Computed values

Zn5S3Se2 [R3m] / LDA / orientationally averaged effective hole mass (harmonic average) 0.358 m_e
Sn4Ge4SeTe7 [Cm] / r2SCAN / orientationally averaged effective hole mass (harmonic average) 0.146 m_e
Mg4Zn3O7 [#166], +3% [1-100] uniaxial strain / PBEsol / orientationally averaged effective hole mass (harmonic average) 1.197 m_e / strain energy per atom 6.237 meV atom⁻¹ / uniaxial stress σ (positive in tension) 7.037 GPa
Al2TeSe [#160] / optB86b-vdW / orientationally averaged effective hole mass (harmonic average) 0.348 m_e
Zn2SnO4 [#55] / PBE (remark: doubtful) / orientationally averaged effective hole mass (harmonic average) 2.579 m_e
Ca2MgHgN2I2 [#35] / PBEsol (remark: doubtful) / orientationally averaged effective hole mass (harmonic average) 1.602 m_e
arsenopyrite FeAsS, (001) plane strained biaxially by -2.25% / PBEsol (remark: doubtful) / orientationally averaged effective hole mass (harmonic average) 1.477 m_e / strain energy per atom 19.45 meV atom⁻¹
AuSbS2 [#15] / r2SCAN / orientationally averaged effective hole mass (harmonic average) 1.311 m_e